First-principles data

monoclinic zirconium dioxide, V_Zr, net spin 1 μB at charge -1 and 0 μB at charge -2, in a metastable form at charge -1 by r2SCAN (remark: one charge is never the lowest (negative U); this method missed its lab check) → trap level Et − Ev (2-/-) 1.25 eV, trap depth Ec − Et (2-/-) 2.90 eV
amorphous SiBCN with 8 at.% H (Si₂₈B₂₄N₅₄C₈H₁₀ model), reaction Si-N + H2O → Si-OH + H-N of one molecule with one Si-N bond, lowest found in a search over such bonds by rev-vdW-DF2 on r²SCAN+rVV10 geometries (remark: the same calculation in r2SCAN+rVV10 missed its lab check on reaction energies; the glass is a bond-switching model; this glass's gap and easiest reactions may be those of defects) → net reaction energy E_rxn (reference: molecule in vacuum and empty glass matrix, negative values favorable) -3.08 eV